Simulation summary

crystal	case	method	remark	result
rutile-structured TiO2	P42/mnm phase, (110) film, biaxial strain of 0%	DFT (LDA)	not checked against measurements	strain-induced energy change ΔE from the zero-stress state 0.0 meV per formula unit; mean of the two in-plane principal stresses (tension taken as positive) 0.0 GPa
perovskite polymorph of BaTiO3	(110) film at -2% biaxial strain, space group Amm2	DFT-PBEsol	not checked against measurements	strain-induced energy change ΔE from the zero-stress state 44.0 meV per formula unit; mean of the two in-plane principal stresses (tension taken as positive) -6.3 GPa
rutile TiO2 with 2 Ti replaced by Al and 1 oxygen vacancy in a supercell of 16 formula units	lowest arrangement found, (110) film strained 50% of the way to the lattice of RuO2, space group Cm	r²SCAN+rVV10	not checked against measurements; the rutile cell can't hold a distortion that may lower it; for one orientation of the dopants	strain-induced energy change ΔE from the zero-stress state 25.8 meV per formula unit; mean of the two in-plane principal stresses (tension taken as positive) 3.7 GPa; in-plane strain imposed via the basal lattice parameter (positive = tensile) -1.12 %; film in-plane strain set through cell parameter c (positive in tension) 2.81 %
perovskite polymorph of CaTiO3	(001) film clamped to the lattice of SrRuO3, space group Pmn21	DFT (LDA)	not checked against measurements	strain-induced energy change ΔE from the zero-stress state 75.3 meV per formula unit; mean of the two in-plane principal stresses (tension taken as positive) 7.3 GPa; misfit strain um (biaxial, um > 0 for tension) 2.58 %
rutile TiO2 with 2 Ti replaced by Sc and 1 oxygen vacancy in a supercell of 8 formula units	(110) film held at +2% biaxial epitaxial strain, most favorable configuration found, Imm2 (No. 44)	DFT (LDA)	not checked against measurements; for one orientation of the dopants	strain-induced energy change ΔE from the zero-stress state 40.6 meV per formula unit; mean of the two in-plane principal stresses (tension taken as positive) 9.8 GPa
rutile TiO2 with 2 Ti replaced by Al and 1 oxygen vacancy in a supercell of 8 formula units	lowest-energy configuration found, (110) film under 0% biaxial strain, space group Cm	r²SCAN+rVV10	not checked against measurements	strain-induced energy change ΔE from the zero-stress state 0.0 meV per formula unit; mean of the two in-plane principal stresses (tension taken as positive) 0.0 GPa
perovskite KTaO3	(001) film at -2% biaxial strain, space group P4mm	DFT-PBEsol	not checked against measurements	strain-induced energy change ΔE from the zero-stress state 76.1 meV per formula unit; mean of the two in-plane principal stresses (tension taken as positive) -9.3 GPa
rutile TiO2 with 2 Y for Ti and 1 O vacancy in 8 formula units	lowest arrangement found, (110) film clamped to the lattice of MoO2, space group C2	DFT-PBEsol	not checked against measurements; the rutile cell is partly reconstructed; functionals give different space groups; for one orientation of the dopants	strain-induced energy change ΔE from the zero-stress state 209.6 meV per formula unit; mean of the two in-plane principal stresses (tension taken as positive) -1.5 GPa; in-plane strain imposed via the basal lattice parameter (positive = tensile) 2.06 %; film in-plane strain set through cell parameter c (positive in tension) -11.12 %
Ruddlesden-Popper Sr3Ti2O7	(001) film at +2% biaxial strain, space group Fmm2	r²SCAN+rVV10	not checked against measurements; functionals give different space groups	strain-induced energy change ΔE from the zero-stress state 109.4 meV per formula unit; mean of the two in-plane principal stresses (tension taken as positive) 5.0 GPa
perovskite polymorph of BaSnO3	I4/mcm phase, (001) film, biaxial strain of -2%	DFT (LDA)	not checked against measurements	strain-induced energy change ΔE from the zero-stress state 52.5 meV per formula unit; mean of the two in-plane principal stresses (tension taken as positive) -6.4 GPa
RP Sr5Ti4O13	(001) film clamped to the lattice of SrVO3, space group Ccce	DFT-PBEsol	not checked against measurements	strain-induced energy change ΔE from the zero-stress state 197.5 meV per formula unit; mean of the two in-plane principal stresses (tension taken as positive) -6.0 GPa; misfit strain um (biaxial, um > 0 for tension) -1.94 %
perovskite polymorph of CaZrO3	-2% biaxial strain in the (110) film plane, Pnma symmetry	DFT-PBEsol	not checked against measurements	strain-induced energy change ΔE from the zero-stress state 21.0 meV per formula unit; mean of the two in-plane principal stresses (tension taken as positive) -3.6 GPa
perovskite GdScO3	(001) film at -3% biaxial strain, space group P21/m	DFT-PBEsol	not checked against measurements	strain-induced energy change ΔE from the zero-stress state 107.0 meV per formula unit; mean of the two in-plane principal stresses (tension taken as positive) -9.4 GPa
perovskite polymorph of CaTiO3	(110) film at +2% biaxial strain, space group Pna21	r²SCAN+rVV10	not checked against measurements	strain-induced energy change ΔE from the zero-stress state 30.5 meV per formula unit; mean of the two in-plane principal stresses (tension taken as positive) 4.7 GPa
RP Sr4Ti3O10	(001) film at -0.5% biaxial strain, space group Cmce	DFT-PBEsol	not checked against measurements	strain-induced energy change ΔE from the zero-stress state 10.0 meV per formula unit; mean of the two in-plane principal stresses (tension taken as positive) -1.5 GPa
perovskite-type SrTiO3 in which lanthanum replaces 1 of the strontium atoms and aluminum replaces 1 of the titanium atoms in 4 formula units	lowest-energy arrangement considered, (001) film with in-plane lattice parameters fixed to those of SrRuO3, SG P1	r²SCAN+rVV10	not checked against measurements; for one orientation of the dopants	strain-induced energy change ΔE from the zero-stress state 23.3 meV per formula unit; mean of the two in-plane principal stresses (tension taken as positive) 4.1 GPa; misfit strain um (biaxial, um > 0 for tension) 1.15 %
rutile TiO2 with 2 Ti replaced by Al and 1 oxygen vacancy in a supercell of 8 formula units	lowest-energy arrangement considered, (101) film with in-plane lattice parameters fixed to those of RuO2, SG P1	DFT (LDA)	not checked against measurements	strain-induced energy change ΔE from the zero-stress state 3.5 meV per formula unit; mean of the two in-plane principal stresses (tension taken as positive) -1.7 GPa; in-plane strain imposed via the basal lattice parameter (positive = tensile) -1.63 %; film in-plane strain set through cell parameter c (positive in tension) 5.13 %